DFT results

Crystal & Space group & Functional & Electron effective mass [m₀] \\
\hline
SrAgScF$_6$ & #163 & DFT-r2SCAN & 0.66 \\
C$_2$H$_6$K$_3$O$_8$P & #2 & r2SCAN+rVV10 & 0.86 \\
LuCr$_4$Am$_3$O$_{12}$ & #6 & r2SCAN+U & 10.00 \\
Th$_3$Sb$_4$ & #220 & r2SCAN+rVV10 & 0.31 \\
Pb$_3$Se$_2$Cl$_2$ & #12 & r2SCAN+rVV10 & 0.29 \\
Bi$_2$ScO$_4$F & #123 & DFT-r2SCAN & 0.29 \\
RbSrBO$_3$ & #194 & DFT-r2SCAN & 0.50 \\
Ag$_2$PbFeF$_8$ & #10 & r2SCAN+U & 3.60 \\
La$_4$Ti$_5$O$_2$S$_{12}$ & #38 & DFT-r2SCAN & 3.70 \\
ordered LiIn$_{0.5}$Ga$_{0.5}$S$_2$ & #82 & DFT-r2SCAN & 0.37 \\
GdSF & P4/nmm & DFT-r2SCAN & 0.46 \\
Ca$_3$In$_2$P$_4$ & #15 & DFT-r2SCAN & 0.85 \\
Pb$_3$PoO$_4$Br$_2$ & #38 & DFT-r2SCAN & 0.39 \\
C$_{12}$H$_6$Li$_2$O$_4$ & #14 & r2SCAN+rVV10 & 3.00 \\
Ag$_3$TeF$_7$ & #36 & DFT-r2SCAN & 1.70 \\
CaZnSnO$_4$ & #74 & DFT-r2SCAN & 0.34 \\
PaCmO$_4$ & #166 & DFT-r2SCAN & 4.20 \\
In$_3$PO$_4$ & #173 & DFT-r2SCAN & 0.50 \\
Ag$_2$TiF$_8$ & #164 & DFT-r2SCAN & 1.10 \\
C6H14Cl2N2O2Pt & Pc & r2SCAN+rVV10 & 6.00 \\
SrCaMnO$_4$ & #107 & r2SCAN+U & 0.43 \\
Na2Sc2PaS6 & C2/m & DFT-r2SCAN & 1.40 \\
MgGe(SO$_4$)$_3$ & #161 & DFT-r2SCAN & 0.46 \\
Zr2MoO6 & P-1 & r2SCAN+U & 2.50 \\